Computed values

Q: What does DFT-r2SCAN give for rhombohedral AlGaSb2 (R3m, #160)?
A: The r2SCAN high-frequency relative permittivity is 12.50.

Q: What does r²SCAN, against HSE06's band edges give for the H interstitial in hexagonal BeLiSb (P63mc, #186)?
A: The position of the defect's donor level below E_CBM is 1.21 eV, the acceptor ionization energy is 0.12 eV, the depth ΔE of the deepest defect level from the closer of Ec and Ev is 0.12 eV and the E_f(H_i⁺, EF = E_VBM) is 1.88 eV.